Calculated properties

Compound  Space group  Case  Functional  Remark  Result
NiB  Pnma  -  DFT (PBEsol)  -  density of states at the Fermi level 0.391 states/eV per atom
RuNiAl₂  P4/mmm  -  DFT (r2SCAN)  -  density of states at the Fermi level 0.334 states/eV per atom; mean Fermi velocity 5.489 10⁵ m/s
VMoSe₃S  P3m1  -  DFT (PBEsol)  -  density of states at the Fermi level 0.229 states/eV per atom; spin polarisation near the Fermi level -27.65 %; largest spin moment on one atom 1.030 μB
IrPd3  P-6m2  on the lattice of IrRh3  LAK  -  density of states at the Fermi level 1.547 states/eV per atom
Rb₂VPAs  Immm  pressure: 1.5 GPa  DFT (PBE)  -  density of states at the Fermi level 0.414 states/eV per atom; spin polarisation near the Fermi level 26.72 %; largest spin moment on one atom 1.686 μB
PtNiGeSi  Pmn2₁  -  DFT (PBEsol)  -  density of states at the Fermi level 0.310 states/eV per atom
PbRu2SnO6  P4/mmm  -  DFT (r2SCAN)  doubtful  density of states at the Fermi level 0.303 states/eV per atom; largest spin moment on one atom 1.038 μB
Ni₆BSi₂  P6̄2m  -  DFT (PBE)  -  density of states at the Fermi level 0.457 states/eV per atom